Calculated properties

At the DFT (r2SCAN) level, wurtzite AlN co-doped with Li (8.33% of cation sites) and Ti (16.7% of cation sites) (unstressed, disorder represented by a single Al36Ti8Li4N48 quasirandom cell) shows a static permittivity perpendicular to c (at fixed strain) of 9.46 and a static permittivity along c (at fixed strain) of 11.61.
At the PBEsol ΔSCF on r2SCAN+rVV10 geometries level, a surface Ru atom (bonded to 6 Al and 4 Ru, and to Cl of the adsorbate; level with the adsorbate-free surface's top heavy atom; one of 3 alike) beside reacted WOCl4 (split into Cl3OW (on Al and Ru) and Cl (on Al and Ru)) on bare RuAl(110) (coverage 1.00 per nm²) (remark: its lab check passed, but had no case like this; its calibration, in a metal, may not carry over; other products may be lower) shows a core-level Ru 3d5/2 binding energy (from the Fermi level, calibrated to one measured line) of 278.64 eV.
At the HSE06 ΔSCF on r2SCAN+rVV10 geometries level, a surface O atom (bonded to H and 2 Al, and to Zr of the adsorbate; level with the adsorbate-free surface's top heavy atom) beside the adsorbed product of the step O-H* + O-Zr(NMe2)3* → (O)2Zr(NMe2)2* + HNMe2 (earlier: Zr(NMe2)4 binds at O-H and loses NMe2 as HNMe2) on hydroxylated alpha-phase Al2O3 (0001) with 15.3 × 10¹⁴ bridging OH groups per cm² (adsorption density 0.73 nm⁻²) (remark: its lab check passed, but had no case like this; the product may have lower forms) shows a core-level O 1s binding energy (from the vacuum level of the adsorbate-free surface, calibrated to one measured line) of 536.16 eV and a core-level O 1s binding-energy shift (relative to the substrate's own line) of 2.00 eV.
At the LAK level, C40 Sn2Hf (r2SCAN-relaxed structure) shows a product ρλ of resistivity and mean free path (constant mean free path, along a) of 15.0 ×10⁻¹⁶ Ω m², a product ρλ of resistivity and mean free path (constant mean free path, along c) of 19.3 ×10⁻¹⁶ Ω m² and a product ρλ of resistivity and mean free path (constant mean free path, from the conductivity's mean over directions) of 16.2 ×10⁻¹⁶ Ω m².
According to LAK on r2SCAN geometries, an O atom (bonded to 2 Ga and 1 Zn; 3.43 Å from the defect) at an O vacancy (charge 0; the missing O was bonded to 1 In and 2 Zn; nearest metals In at 1.8 Å, Zn at 1.8 Å, Zn at 2.2 Å, Zn at 2.8 Å and In at 3.4 Å) in amorphous InGaZnO_x (In/Ga/Zn molar ratio 1/1/2) (remark: such values missed their lab check; a learned potential made the glass) has a quadrupole coupling C_Q of ¹⁷O of 4.02 MHz.
At the HSE06 on r2SCAN geometries level, the nearest metal to an H on metal at an O vacancy holding one H (charge -1; with two electrons trapped on metals) in amorphous InGaZnO_x (In/Ga/Zn molar ratio 4/2/3) (remark: such values missed their lab check, which had only other elements; a learned potential made the glass; most sites may ionize in a larger cell; some sites include a lasting rearrangement of the glass; most sites are probably less stable than at charge +1) shows a size of the quadrupole coupling C_Q of ¹¹⁵In (mean over 5 sites where that is In) of 216 MHz, a size of the quadrupole coupling C_Q of ¹¹⁵In (lowest of 5 sites where that is In) of 157 MHz, a size of the quadrupole coupling C_Q of ¹¹⁵In (highest of 5 sites where that is In) of 315 MHz and a scatter (1σ) of the size of the quadrupole coupling C_Q of ¹¹⁵In (over 5 sites where that is In) of 62 MHz.
According to LAK on r2SCAN geometries, a Ga atom (bonded to 5 O; 3.84 Å from the defect) at an O vacancy (charge +2; the missing O was bonded to 3 Ga; nearest metals Ga at 1.8 Å, Ga at 2.2 Å, Ga at 2.4 Å, Ga at 2.4 Å and Ga at 3.2 Å) in Ga2O3 in the amorphous state (remark: such values missed their lab check; a learned potential made the glass; includes a lasting rearrangement of the glass) has a quadrupole coupling C_Q of ⁷¹Ga of 5.8 MHz.
According to B3LYP-D4/C-PCM with no outer waters, aqueous [SbCl4(H2O)]⁻ (distorted square pyramidal, singlet) has a highest harmonic wavenumber of 3829 cm-1.
According to scalar-relativistic PBE0, an isolated neutral K–Re atom pair (lowest-energy state found, with respect to the isolated atoms) (remark: not checked against measurements; lacks spin-orbit coupling, which matters here) has an interaction energy (2.8 Å apart) of -0.108 eV.
At the rev-vdW-DF2 level, W(CH3)5* → W(CH3)4* + CH3* on Si-terminated tetragonal WSi2(112) (remark: this method missed its lab check; further bonds break past the saddle) shows an activation barrier from the adsorbed reactant of 0.09 eV.
At the DFT (r2SCAN) level, polar orthorhombic ZrO2 (space group Pca2_1) with 3.12% of the cations replaced by Y and 3.12% by V (unstressed, disorder represented by a single Zr30YVO64 quasirandom cell) (remark: not checked against measurements) shows a Hill bulk modulus of 186 GPa and a Hill shear modulus of 95 GPa.
According to DFT (r2SCAN), wz-AlN alloyed with As at an anion fraction of 4.17% (σ = 0, Al48N46As2 supercell, monodomain) (remark: the same calculation in r2SCAN+rVV10 missed its lab check) has a piezoelectric constant d33 of 4.6 pm/V, a piezoelectric constant d31 of -1.8 pm/V, a piezoelectric constant d15 of -2.4 pm/V and a piezoelectric constant d33,f of a clamped film (along c) of 3.68 pm/V.
According to r2SCAN-D4//ωB97X-D3(BJ), gaseous MgEt(OH) (name: ethyl(hydroxo)magnesium) (remark: not checked against measurements) has a vertical ionization energy of 8.64 eV, an adiabatic ionization energy of 7.97 eV, an adiabatic electron affinity of 0.34 eV and an anion vertical detachment energy of 0.75 eV.
At the optB88-vdW//r2SCAN+rVV10 level, the reaction O-H* + HfCl4 → O-HfCl3* + HCl at a full inhibitor layer of butyltrihydroxysilane (bound by Si(nBu)(OH)3 + H* → SiC4H11O2* + H2O; 2.8 per nm²), less one molecule per cell, on a-SiO2 slab with 4.1 surface OH per nm² (1.45 nm² supercell) (remark: not checked against measurements; one patch of a glass that a learned potential made; the slab has a lower form) shows a reaction energy (from the separated reactants to the adsorbed products) of -1.54 eV and a reaction energy (from the separated reactants to the separated products) of -1.12 eV.
According to transition-state theory on PBEsol, one Ta adatom at the A step of Ru(0001), the step with a square microfacet (remark: the same calculation in r2SCAN+rVV10 missed its lab check on barriers; the prefactor is assumed, and may be tenfold off) has a rate per path of descending the step by exchange (25 °C) of 2.7e+06 s⁻¹, a rate per path of descending the step by exchange (100 °C) of 4.2e+07 s⁻¹, a rate per path of descending the step by exchange (250 °C) of 9.3e+08 s⁻¹ and a rate per path of descending the step by exchange (400 °C) of 5.2e+09 s⁻¹.
According to ωB97M-V//ωB97X-D3(BJ), the gas-phase dissociation Mo(EtCp)2H2 → Mo(EtCp)2H + H (remark: not checked against measurements) has a bond dissociation energy at 0 K of 2.76 eV.